DFT results

Crystal & Space group & System & expt. & Theory & Result \\
\hline
ZrAgZn2 & F-43m, No. 216 & - & - & PBEsol+SOC & density of states N(E) averaged over approximately EF ± 0.2 eV 0.370 states/eV per atom; Fermi-surface average of vF 6.271 10⁵ m/s \\
CdHg3ZnS5 & R3m, No. 160 & under an applied pressure of 0.5 GPa & - & r2SCAN50 & cell volume per atom 24 Å³ per atom \\
β1-Cu3Al & - & - & - & vdW-DF3-opt2 & density of states N(E) averaged over approximately EF ± 0.2 eV 0.267 states/eV per atom; Fermi-surface average of vF 11.80 10⁵ m/s \\
Ti3S2Te4 & P3m1, No. 156 & - & - & r2SCAN+rVV10 & lattice parameter along the a axis 3.643 Å; lattice parameter c 19.43 Å; density 5.340 g/cm^3; mean NN distance 2.611 Å; distance from titanium to the closest atom in its first coordination shell 2.417 Å; longest Ti–neighbour distance in the first coordination sphere 2.745 Å \\
Ta10VMo & C2/m, No. 12 & - & - & DFT-PBEsol & cell volume per atom 17 Å³ per atom \\
Ca2V2O7 & P-1, No. 2 & +2% (001) biaxial strain, out-of-plane dimension fixed & - & DFT-r2SCAN & mean NN distance 1.834 Å; distance from oxygen to the closest atom in its first coordination shell 1.662 Å; longest O–neighbour distance in the first coordination sphere 1.861 Å \\
CdO & P63/m & - & CdO (rocksalt, Fm-3m): smallest direct gap = 2.3 eV (optical band gap) & DFT-HSE06 & theoretical minimum direct band gap 1.486 eV \\
zinc-blende AlP & F-43m & -1% biaxial strain in the (110) plane & - & DFT-PBEsol & cell volume per atom 20 Å³ per atom \\
Ca4AsPO & I4mm, No. 107 & - & - & vdW-DF & ΔHf -1.9 eV/atom \\
HfTaTi2N2 & Pm, No. 6 & - & - & PET-MAD-S 1.6 (machine-learned potential) & ΔHf -1.4 eV/atom \\
NbMoN & P4/nmm & +2% biaxial strain in the (001) plane & - & DFT-r2SCAN & cell volume per atom 13 Å³ per atom \\
V4GaGe & P4/mmm, No. 123 & - & - & MACE-MPA-0 (machine-learned potential) & ΔHf -0.2 eV/atom \\
TaPd6Al & P4/mmm, No. 123 & - & - & DFT-PBEsol & ΔHf -0.6 eV/atom \\
NaAlPo2 & I4/mcm & - & - & vdW-DF-C09 & cell volume per atom 31 Å³ per atom \\
Hf2ZnGa5 & Cmmm, No. 65 & - & - & DFT (LDA) & cell volume per atom 16 Å³ per atom \\
AlHfZn & I4mm, No. 107 & lattice parameters set to MgHfZn values & - & DFT-PBEsol & density of states N(E) averaged over approximately EF ± 0.2 eV 0.572 states/eV per atom; Fermi-surface average of vF 4.923 10⁵ m/s; Drude ħω_p (rms average over x, y and z) 4.843 eV; bare in-plane plasma frequency ωp,ab 5.031 eV; ωp ∥ c 4.443 eV; direction-averaged ρλ 11.97 10⁻¹⁶ Ω m² \\